| compound | space group | case | method | remark | result |
|---|---|---|---|---|---|
| Ge-terminated Si(001)-(2×1), clean apart from the reaction site, with Ge as the top atomic layer | - | reaction SiCl3* → SiCl2* + Cl* (decomposition of an adsorbed fragment; the group's Cl moves to a surface Ge atom that is two bonds from its site, and its Si atom bonds to a surface Ge atom that is two bonds from its site) at the two atoms of one dimer (Ge-SiCl3 and Ge-Cl), slab model with a 2.36 nm² lateral cell | transition-state theory on rev-vdW-DF2//r2SCAN+rVV10 | r2SCAN+rVV10 missed its lab check on barriers; a state with two lone dangling bonds may have a lower, spin-polarized form | log10 of the rate constant of crossing the barrier in s⁻¹ (400 °C) 4.5; log10 of the rate constant of crossing the barrier in s⁻¹ (600 °C) 6.5; log10 of the rate constant of crossing the barrier in s⁻¹ (800 °C) 7.8; log10 of the rate constant of crossing the barrier in s⁻¹ (1000 °C) 8.6 |
| boron nitride (BN) | F-43m, #216 | Mn substitutional on B, lowest-energy configuration for each charge state | HSE06 | the spin is unsure; not checked against measurements | change in formation energy at a hydrostatic volume change of -1.5% (charge 0) 393 meV; change in formation energy at a hydrostatic volume change of +1.5% (charge 0) -383 meV; change in formation energy at -2% biaxial strain in the (001) plane in the most favourable orientation (charge 0) 710 meV; change in formation energy at +2% biaxial strain in the (001) plane in the most favourable orientation (charge 0) -986 meV; change in formation energy at -1% strain under uniaxial stress along [110] in the most favourable orientation (charge 0) 162 meV; change in formation energy at +1% strain under uniaxial stress along [110] in the most favourable orientation (charge 0) -259 meV |
| amorphous In-Zn mixed oxide with a molar In-to-Zn ratio of 1:1 | - | O atom (bonded to 2 In and 2 Zn; 2.79 Å from the defect) at interstitial H (charge -1; as H on metal; nearest metals Zn at 1.6 Å, Zn at 1.8 Å, In at 2.6 Å, In at 2.8 Å and Zn at 3.2 Å) | LAK on r2SCAN geometries | such values missed their lab check; a learned potential made the glass; usually not the lowest form at this charge; includes a lasting rearrangement of the glass | quadrupole coupling C_Q of ¹⁷O 2.61 MHz |
| Co(acac)3 adsorbed on Al/Co-terminated CoAl(110) | - | acac: acetylacetonate | detailed balance with unit sticking on rev-vdW-DF2 | this method missed its lab check on binding energies | log10 of the desorption rate constant in s⁻¹ (200 °C) -1.8; log10 of the desorption rate constant in s⁻¹ (300 °C) 2.5; log10 of the desorption rate constant in s⁻¹ (400 °C) 5.5 |
| N2 on an otherwise clean Mo(110) surface | - | molecular adsorption, coverage 0.89 nm⁻² | rev-vdW-DF2 | the same calculation in r2SCAN+rVV10 missed its lab check | adsorption energy (negative if bound) -1.62 eV |
| rhombohedral lanthanum aluminate | R-3c, #167 | F–H defect pair (F_O–H_i), lowest-energy configuration for each charge state | DD-r2SCAN | rough, as the host's stress is far from linear; the pair may not be bound; not checked against measurements | pressure coefficient of the transition level's height above the valence band (+2/0) 11 meV/GPa; pressure coefficient of the transition level's depth below the conduction band (+2/0) -20 meV/GPa |
| reaction RuCp2* → Ru(cyclo[CCHCHCHCH])(Cp)* + H* on Ru(0001) precovered with 3.8 NH per nm² | - | slab area 1.59 × 10⁻¹⁴ cm² per cell | harmonic transition-state theory on rev-vdW-DF2 | this method missed its lab check on clean surfaces' barriers; any barrier to entering the layer is left out; may be too fast, as any rise to the separated fragments isn't counted | log10 of the reaction probability per collision from the gas (300 °C, if the layer doesn't block it) -0.1 |
| the gas-phase ion-pair formation e⁻ + IrFCl → IrF⁺ + Cl⁻ + e⁻ | - | - | PBE0-D3(BJ)//ωB97X-D3(BJ) | not checked against measurements | thermochemical threshold energy at 0 K 9.97 eV |
| gas-phase reaction Mg(EtCp)2 → Mg(EtCp) + EtCp | - | - | a collision-limit estimate on CCSD(T)//PBE0-D3(BJ) | not checked against measurements | log10 of an upper bound on the high-pressure rate constant in s⁻¹ (200 °C) -16.5; log10 of an upper bound on the high-pressure rate constant in s⁻¹ (300 °C) -10.0; log10 of an upper bound on the high-pressure rate constant in s⁻¹ (400 °C) -5.4 |
| cubic BAs | F-43m | Hf on B's site, charge +1, Hf relaxed off the site, no free-carrier scattering | PBEsol (partly with r2SCAN force constants) + T-matrix and Boltzmann transport | the same calculation in r2SCAN missed its lab check on dopants that give free carriers; from a small supercell, whose images affect the defect strongly | lattice thermal conductivity at 300 K (1e17 defects/cm³) 1210 W/(m K); lattice thermal conductivity at 300 K (1e18 defects/cm³) 942 W/(m K); lattice thermal conductivity at 300 K (1e19 defects/cm³) 340 W/(m K); lattice thermal conductivity at 300 K (1e20 defects/cm³) 81.9 W/(m K) |
| amorphous 1:2:1 indium-gallium-zinc oxide | - | O atom (neighbours Ga at 1.80 Å (which has 4 O), In at 2.05 Å (6 O), In at 2.26 Å (5 O)), defect-free, melt-quenched sample 4, broadened by 1 eV, energy scale aligned to the experimental peak of ZnO | LAK with a full core hole on r2SCAN geometries | such values missed their lab check; a learned potential made the glass | onset of the O K-edge absorption (where the cross-section reaches 0.25 Mb) 531.80 eV; centroid of the O K-edge absorption (over 528 to 548 eV) 538.24 eV; peak energy of the O K-edge absorption (1st of 2 peaks) 535.1 eV; peak energy of the O K-edge absorption (2nd of 2 peaks) 537.7 eV |
| bare Rh(111) | - | reaction BuSH → SBu* + H* (by S-H scission; BuSH = butanethiol), 0.99 nm² cell, gas at 10 Pa | transition-state theory on rev-vdW-DF2//r2SCAN+rVV10 | this method missed its lab check on sticking probabilities; its electronic state is in doubt; r2SCAN+rVV10's magnetism here may be an artefact | Arrhenius activation energy of the reaction from the adsorbed state (250 °C) 0.09 eV; log10 of the rate constant of the reaction from the adsorbed state in s⁻¹ (250 °C) 11.7; log10 of the reverse rate constant in s⁻¹ (250 °C) 1.0; log10 of the reaction probability per collision (250 °C) 0.0 |
| dimolybdenum nitride (Mo2N) | I41/amd, #141 | isolated 0.37 nm thick (101) slab, atomic layers: 6, termination: Mo on Mo/N (both surfaces), as-cut outer layer spacing: 0.94 Å, temperature: 300 K, current direction: [010] | PBEsol on rescaled r2SCAN geometries | not checked against measurements | ballistic conductance per width 3.13 G₀/nm; ballistic conductance per cross-sectional area 0.651 ×10¹⁵ S/m²; ratio to the bulk's ballistic conductance per area 0.683; ratio to the bulk's conductivity (at the same constant relaxation time) 0.357; share of the ballistic conductance in the majority spin channel 43 % |
| aqueous cleavage of the Ga-O bond of [Ga(OH)3-OSi(OH)3]⁻ (a cluster model of a silicate of Ga) by F⁻ | - | 3 additional explicit water molecules, 1 M etchant, pathway in which the metal first binds the incoming group | r2SCAN-D4/SMD//B3LYP-D4 | this method missed its lab check; continuum solvation is poor at so high a charge; the metal has fewer neighbors than in many solids, so may react far more easily than its film; the metal may hold too few waters; ωB97M-V's barriers on metals are below measured ones; forms with a further bridge, which can be much lower, were left out | Gibbs energy barrier at 25 °C (largest rise from the reactants or any minimum reached first) 48.1 kJ/mol; log10 of the Eyring rate per bond in s⁻¹ (25 °C, 1 mol/L of etchant) 4.4 |
| a-SiO2 (4.1 OH/nm²) | - | reaction [C8H11O2Si]* + Ru(tmm)(CO)3 → [C8H11O2Si]Ru(tmm)(CO)2* + CO (Ru(tmm)(CO)3 = tricarbonyl(trimethylenemethane)ruthenium) at a full inhibitor layer of trimethoxy(phenyl)silane (bound by SiPh(OMe)3 + H* → SiC8H11O2* + CH4O; 2.1 per nm²), less one molecule per cell,, 1.45 nm² of surface per supercell | HSE06-D3(BJ)//r2SCAN+rVV10 | not checked against measurements; an unconfirmed saddle; one patch of a glass that a learned potential made; the reference layer relaxed to a lower form; the slab has a lower form | transition-state energy (relative to the separated reactants) 1.64 eV; activation barrier (from the adsorbed state) 2.48 eV |
| ZrO2, tetragonal, S.G. P42/nmc, cation sites 3.12% Ca and 3.12% Mo | - | stress-free, Zr30CaMoO64 SQS supercell, one configuration | LDA | the same calculation in r2SCAN+rVV10 missed its lab check | mean static permittivity (at fixed strain) 36.5; lowest principal static permittivity (at fixed strain) 24.0; middle principal static permittivity (at fixed strain) 40.0; highest principal static permittivity (at fixed strain) 45.5 |